First-principles data

[PBEsol] Ag2Cs3I [P4/mmm, tetragonal] (remark: without LO-TO splitting): highest phonon wavenumber at q = 0 (without LO–TO splitting) = 73 cm⁻¹
[PBEsol] CsBeAs [C2/m] (remark: without LO-TO splitting): highest phonon wavenumber at q = 0 (without LO–TO splitting) = 630 cm⁻¹
[LDA] RhSrAs [P63/mmc, hexagonal] (remark: without LO-TO splitting): highest phonon wavenumber at q = 0 (without LO–TO splitting) = 264 cm⁻¹
[PET-OMat-S (machine-learned potential)] In2B2N3As [Pmm2, orthorhombic] (remark: without LO-TO splitting): highest phonon wavenumber at q = 0 (without LO–TO splitting) = 865 cm⁻¹
[r2SCAN] Ga5NP4 [I-4, tetragonal] (remark: without LO-TO splitting): highest phonon wavenumber at q = 0 (without LO–TO splitting) = 541 cm⁻¹
[HSE06] NbRbO3 [R3m, rhombohedral], with the lattice vectors of KNbO3 (remark: without LO-TO splitting): highest phonon wavenumber at q = 0 (without LO–TO splitting) = 608 cm⁻¹
[PBEsol] MoV4 [R-3m, rhombohedral] (remark: without LO-TO splitting): highest phonon wavenumber at q = 0 (without LO–TO splitting) = 267 cm⁻¹
[rVV10] Zr3S2Se4 [R3, rhombohedral], +2% strain applied along the [0001] axis (remark: without LO-TO splitting): highest phonon wavenumber at q = 0 (without LO–TO splitting) = 289 cm⁻¹
[r2SCAN] AlB2-type CrB2 [P6/mmm], +1.5% shear strain between [1-100] and [11-20] (remark: without LO-TO splitting): highest phonon wavenumber at q = 0 (without LO–TO splitting) = 896 cm⁻¹
[r2SCAN] ordered In0.5GaAl0.5O3 [R-3, rhombohedral], pressurized to 10 GPa (remark: without LO-TO splitting): highest phonon wavenumber at q = 0 (without LO–TO splitting) = 748 cm⁻¹
[PBEsol] CoZn3N [P4/mmm, tetragonal], +2% strain applied along the [001] axis (remark: without LO-TO splitting): highest phonon wavenumber at q = 0 (without LO–TO splitting) = 678 cm⁻¹
[MACE-MPA-0 (machine-learned potential)] ordered Ba0.5Sr0.5PdGa [P-3m1, trigonal] (remark: without LO-TO splitting): highest phonon wavenumber at q = 0 (without LO–TO splitting) = 165 cm⁻¹
[r2SCAN] ZnCN2 [I-42d] (remark: without LO-TO splitting): highest phonon wavenumber at q = 0 (without LO–TO splitting) = 2109 cm⁻¹
[rVV10] solid hydrogen peroxide (HO), pressurized to 8 GPa (remark: without LO-TO splitting): highest phonon wavenumber at q = 0 (without LO–TO splitting) = 3087 cm⁻¹
[HSE06] K2Li4BiSb [Pmm2], -2.25% uniaxial strain along [001] (remark: without LO-TO splitting): highest phonon wavenumber at q = 0 (without LO–TO splitting) = 392 cm⁻¹
[HSEsol] RaN2 [C2/c] (remark: without LO-TO splitting): highest phonon wavenumber at q = 0 (without LO–TO splitting) = 1687 cm⁻¹